1. ordered AlSb0.125As0.875 [F-43m], Cr interstitial defect (Cr(i)), atomically ordered alloy: DFT-r2SCAN Cr–Al nearest-neighbour bond length for charge +2 2.68 Å, Cr–As nearest-neighbour bond length for charge +1 2.54 Å